First-principles data

We ran r²SCAN on tetragonal RhOsGdSi2 [I-4m2, No. 119] and found that its average Bader volume per Gd atom is 16.4 Å3, its average Bader volume per Os atom is 22.2 Å3, its average Bader volume per Rh atom is 18.6 Å3 and its average Bader volume per Si atom is 13.1 Å3.
When tetragonal Al4ZnY5 [P4/mmm, No. 123] is calculated with r²SCAN, the average Bader volume per Y atom is 17.7 Å3, the average Bader volume per Zn atom is 26.6 Å3 and the average Bader volume per Al atom is 29.3 Å3.
When Li4CuH5 [R-3m] is calculated with r²SCAN, the average Bader volume per Li atom is 3.3 Å3, the average Bader volume per Cu atom is 12.4 Å3 and the average Bader volume per H atom is 10.3 Å3.
We ran r2SCAN+rVV10 on monoclinic C9H10N2O4S [P21, No. 4] and found that its average Bader volume per C atom is 8.5 Å3, its average Bader volume per H atom is 4.8 Å3, its average Bader volume per O atom is 15.2 Å3, its average Bader volume per N atom is 16.8 Å3 and its average Bader volume per S atom is 23.9 Å3.